Calculated properties

An In atom (with a share of the trapped electrons; neighbours O at 2.06, 2.11 and 2.24 Å; nearest metal In at 2.79 Å; 4.55 Å from the defect) at interstitial H (charge -1; as a hydroxyl; nearest metals Ga at 2.3 Å, Ga at 2.6 Å, In at 2.6 Å, Ga at 2.7 Å and In at 2.7 Å) in amorphous In-Ga oxide (In:Ga = 1:1) was studied in r2SCAN ΔSCF (remark: not checked against measurements; a learned potential made the glass; metals trap two of the electrons, and in HSE06 such forms are almost never as stable as charge +1; includes a lasting rearrangement of the glass; without the cell's charged background, about 0.2 eV higher per unit of positive charge), where its ΔE_B(In 3d) with respect to the pristine-film In average equals -0.10 eV. Within optB86b-vdW on r2SCAN geometries, interstitial Fe in NiSi2 (space group Fm-3m) (remark: not checked against measurements; it pushes an atom of Ni off its site) is found to have a Fe defect formation energy (reference: elemental bulk Fe) of 0.10 eV. loss of one H atom from adsorbed CH3OH to the surface, forming CH2OH* and H*, on Al-terminated Ni2Al3(10-11) was studied in r2SCAN+rVV10//rev-vdW-DF2 (remark: not checked against measurements), where its ΔE_rxn (species adsorbed separately) equals -0.58 eV. thermal ALD of ZrSi2 on Si-terminated ZrSi2(021) (axes c < a < b) from Zr(N(CH3)2)3Cp, then SiH3N(CH3)2 (doses: 10 Pa for 2 s then 100 Pa for 10 s, with 5 s purges) was studied in a mean-field microkinetic model on optB88-vdW//rev-vdW-DF2 (worse than guessing on published processes) (remark: this model missed its lab check; the model has no sink for the precursor's carbon, so any that stays limits growth; no growth of ZrSi2, with solid ZrN favoured; that may be false, as this functional puts deposition too far uphill), where its net number of Si atoms deposited per unit area per cycle at 100 °C equals 0.00 atoms/nm² and its net number of Zr atoms deposited per unit area per cycle at 100 °C equals 0.00 atoms/nm². interstitial O near the β-Ga2O3(-201)/a-Al2O3 interface (at a depth of 3.1 Å in amorphous Al2O3 from interface 1, bonded to 2 Al + 1 O for q = +2 and to 3 Al for q = -2) was studied in HSE06 hybrid DFT (remark: one site in one model; this method missed its lab check; includes rebonding), where its ΔQ (0/-2) equals 13.3 amu^½ Å. Within r2SCAN+rVV10, the reaction O-H* + SiMe2(OMe)2 → O-SiMe2(OMe)* + MeOH (first ligand exchange) on hydroxylated α-Al2O3(0001) (15.3 bridging OH nm⁻²) (in-plane supercell area of 1.37 nm²) is found to have an E_HOMO (slab, vs. vacuum, after reaction, any gas product removed) of -5.40 eV, a vacuum-aligned lowest empty level of the slab after reaction and purge of any gaseous product of -0.53 eV and a net change over the step in the simulation cell's out-of-plane dipole (positive outwards, initial surface to final surface, any gas-phase product removed) of 0.12 e Å. the elementary step MoO2Cl2* → MoO2Cl* + Cl* on Al-covered Mo(321) with 5.4 preadsorbed Al atoms per nm² (in-plane cell area 1.11 nm²) was studied in harmonic transition-state theory on rev-vdW-DF2 (remark: this method missed its lab check on clean surfaces' barriers; it may split as it lands; may be too fast, as any rise to the separated fragments isn't counted), where its decadic logarithm of the forward rate coefficient in s⁻¹ at 200 °C equals 7.4, its decadic logarithm of the forward rate coefficient in s⁻¹ at 300 °C equals 8.4 and its decadic logarithm of the forward rate coefficient in s⁻¹ at 400 °C equals 9.1. the gas-phase dissociative ionization e⁻ + SiMe2(SMe) → SiMe2 + SMe⁺ (rearranged) + 2 e⁻ was studied in PBE0-D3(BJ)//ωB97X-D3(BJ) (remark: not checked against measurements), where its thermodynamic threshold (T = 0 K) equals 10.87 eV. The Ga–vacancy complex (Ga_Ti–V_O) in rutile titanium dioxide (charge +2, spin 1/2, about C1 symmetry, nucleus: Ti with 6 O at 1.80 to 2.18 Å, 2.18 Å from the atom with the most spin) was studied in r2SCAN on HSE06 geometries, where its e²qQ/h of ⁴⁷Ti equals -19.3 MHz and its site spin magnetisation (Voronoi-cell integration) equals -0.015 electrons. Within r2SCAN meta-GGA, a Zn atom (bonded to 3 O; to 4 O without the defect; 2.51 Å from the defect) at interstitial H (charge -1; as a hydroxyl; nearest metals Zn at 2.4 Å, Zn at 2.4 Å, Zn at 2.5 Å, In at 2.5 Å and In at 3.1 Å) in amorphous In-Zn oxide (In:Zn = 5:1) (remark: not checked against measurements; a learned potential made the glass; metals trap two of the electrons, and in HSE06 such forms are almost never as stable as charge +1; includes a lasting rearrangement of the glass; without the cell's charged background, about 0.2 eV higher per unit of positive charge; with the core hole its sign may differ) is found to have a Zn 1s XPS binding energy shift (initial-state approximation) referenced to the mean of all Zn sites in the defect-free film of 0.86 eV and an initial-state Zn 1s core-level shift (CLS) from the same atom's binding energy in the pristine structure of 0.64 eV. Within HSE06 on r2SCAN+rVV10 geometries, wurtzite GaN with Li on 8.33% of the cation sites and Hf on 16.7% of the cation sites (stress-free, one quasi-random Ga36Hf8Li4N48 cell, lowest unconstrained path found for polarization reversal in 48 formula units) (remark: not checked against measurements) is found to have a ΔE_sw (switching barrier) of 73.6 meV per formula unit. Within r2SCAN+rVV10, the band of the antisymmetric C-H stretch of CH3 bonded to C (6 modes per cell) at the reacting site after the step SiH3(NiPr2) → SiH3* + NiPr2* on clean Ru(0001) (in-plane cell area of 1.0 nm²) (remark: not checked against measurements; the product may have lower forms) is found to have an out-of-plane IR intensity per cell of 13 km/mol. A Ga atom (bonded to 5 O at 1.86 to 2.33 Å) in amorphous multicomponent oxide with In, Ga and Zn cations in a mole ratio of 2:3:1 (undefected host, quenched structure no. 4) was studied in LAK on r2SCAN geometries (remark: such values missed their lab check; a learned potential made the glass), where its ⁷¹Ga C_Q equals -9.4 MHz. Within r2SCAN+rVV10, the reaction C5H5* + H* → CpH (ligand's removal by adsorbed hydrogen; following CpH → C5H5* + H*) on clean Ta(110) (A = 1.23 nm² per surface cell) is found to have a d(H–C) at the TS (bond formed) of 1.46 Å, a length of the shortest of 3 scissile H–Ta bonds in the TS geometry of 3.99 Å, a TS bond length r(H–Ta), longest of 3 bonds broken in the reaction of 6.85 Å, a length of the shortest of 9 scissile C–Ta bonds in the TS geometry of 2.23 Å, a TS bond length r(C–Ta), longest of 9 bonds broken in the reaction of 2.43 Å and a lower bound on the imaginary frequency of the transition state of 982 cm^-1. Within B2GP-PLYP-D3(BJ)//ωB97X-D3(BJ), the gas-phase dissociative electron attachment e⁻ + BMe2(Me-amd) → BMe2⁻ + Me-amd (Me-amd: N,N'-dimethylacetamidinato) (remark: not checked against measurements) is found to have a thermodynamic threshold (T = 0 K) of 5.22 eV. The C–N complex (C_Si–N_i) in diamond cubic silicon (net spin moment: 1 μB for charge 0, 0 μB for charge -1) was studied in HSE06 hybrid DFT (remark: such values missed their lab check), where its 0 K emission peak width (FWHM) for capture of a VBM hole by the -1 charge state equals 0.17 eV.